Q: What does rSCAN give for ordered Ga₀.₅ScAl₀.₅BN₃ (Cm) (remark: doubtful: it includes the strain energy of another functional's geometry)?
A: The GaAl₃B₂N₆–GaSc₃B₂N₆ mixing energy (Cm endmembers as reference) is -62.18 meV atom⁻¹.

Task: estimate the rSCAN result for ordered Ga₀.₅Sc₀.₅AlBN₃ (Cm) (remark: doubtful: it includes the strain energy of another functional's geometry).
Answer: GaAl₃B₂N₆–GaSc₃B₂N₆ mixing energy (Cm endmembers as reference) -30.25 meV atom⁻¹